Calculated properties

clean (110) surface of tungsten, surface W atom (bonded to 10 W, and to B and Cl of the adsorbate; level with the adsorbate-free surface's top heavy atom; one of 2 alike) beside the adsorbed product of the step BCl3 → BCl2* + Cl*, adsorbate coverage of 0.88 per nm²
functional: r2SCAN on r2SCAN+rVV10 geometries
remark: the product may have lower forms
Bader atomic charge q(W) in the electronic ground state: 0.20 e
W Bader charge (core-hole state, incl. hole charge): -0.38 e